First-principles data

Formula; Space group; Case; Functional; Result
Ga4N2PAs; #38; arsenic-site antimony (Sb_As), 1/6 substitution; DFT (PBEsol); ΔE_sub 1.58 eV
Ta2RuCoSi2; #166; neutral silicon vacancy (V_Si), 24-atom supercell; rev-vdW-DF2; near-Fermi-level density of states (DOS, window half-width ≈ 0.4 eV) 0.657 states/eV per atom